Calculated properties

An O atom (bonded to 2 In and 2 Zn at 2.03 to 2.30 Å) in a-InGaZnO4 at a low density of 5.24 g/cm³ (no defects, quench #2) was studied in r2SCAN (remark: such values missed their lab check; a learned potential made the glass; the sign means little, as η is near 1), where its ¹⁷O NMR quadrupolar coupling parameter C_Q equals 2.08 MHz and its electric field gradient asymmetry parameter equals 0.97. Titanium replacing gallium (Ti_Ga) in wurtzite gallium(III) nitride (charge state +1, free-carrier scattering neglected, defect concentration 1 × 10²⁰ cm⁻³) was studied in PBEsol (partly with r2SCAN force constants) + T-matrix and Boltzmann transport (remark: the same calculation in r2SCAN missed its lab check on dopants that give free carriers; the defect's scattering is probably a little low; from a small supercell, whose images affect the defect strongly), where its average inverse phonon lifetime due to defects at 1 THz equals 0.034 ns⁻¹, its average inverse phonon lifetime due to defects at 1.5 THz equals 0.17 ns⁻¹, its average inverse phonon lifetime due to defects at 2 THz equals 0.53 ns⁻¹, its average inverse phonon lifetime due to defects at 3 THz equals 2.4 ns⁻¹, its average inverse phonon lifetime due to defects at 4 THz equals 6.7 ns⁻¹ and its average inverse phonon lifetime due to defects at 6 THz equals 28 ns⁻¹. A Si atom (in a molecule with no bond to the surface; bonded to O and 3 C) of intact adsorbed SiMe3(OEt) on non-crystalline SiO2 carrying 4.1 OH per nm² of surface (adsorbed at a surface density of 0.69 × 10¹⁴ per cm²) was studied in HSE06 ΔSCF on r2SCAN+rVV10 geometries (remark: not checked against measurements; one small patch, and a learned potential made the glass; the surface is metastable, as it has a lower form), where its core-level Si 2p3/2 binding-energy shift (relative to Si bonded to O and 3 C in gaseous SiMe3(OEt)) equals -0.14 eV. Within r2SCAN, Sc-doped wurtzite GaN with Sc on 16.7% of cation sites, confined to alternate (0001) planes (no applied stress, Ga40Sc8N48 supercell, polarity inversion in 48 f.u. via the lowest-energy unconstrained route found) (remark: not checked against measurements) is found to have a ferroelectric switching barrier of 96.7 meV per formula unit. Within r2SCAN+rVV10//rev-vdW-DF2, the formation of Mo(NH2)Cl4* and Cl* from Mo(NH2)Cl5* on the Mo/N-terminated β-Mo2N(001) slab (remark: the same calculation in rev-vdW-DF2 missed its lab check; may include the slab's own magnetism) is found to have a transition-state energy relative to the adsorbed reactant of 0.25 eV. Within r2SCAN, Sn at the Mo(001)/TiN(001) coincidence interface (one solute atom per 0.79 nm², with TiN strained -0.7% and -0.7% to fit a 8:9 surface-cell match at 45° rotation) (remark: this method missed its lab check; an idealized interface, with no sites tried inside the TiN) is found to have a Rice-Wang change in work of separation per solute atom, solute on the Mo fracture surface (negative if embrittling) of -1.66 eV and a Δ(2γ_int), solute on the Mo fracture surface of -0.33 J m⁻². Within r2SCAN, Ni at the Σ3 (111)[1-10] symmetric tilt grain boundary in bcc Mo (one solute atom per 0.69 nm²) (remark: this method missed its lab check) is found to have a lowest segregation energy, referenced to a substitutional site in bulk Mo (negative values favour segregation) of -1.59 eV. Within transition-state theory on rev-vdW-DF2//r2SCAN+rVV10, the reaction O-H* + HfCp2Me2 → O-Hf(C5H5)2Me* + CH4 (HfCp2Me2 = bis(cyclopentadienyl)dimethylhafnium) on non-crystalline Al2O3 with 7.2 surface OH groups per square nanometer (at a gas pressure of 10 Pa, in a 1.11 nm² simulation cell) (remark: this method missed its lab check on sticking probabilities; one patch of a glass that a learned potential made; the slab has a lower form) is found to have a log10(k_rev/s⁻¹) at 250 °C of -7.7 and a log10 of the reaction probability at 250 °C of -1.3.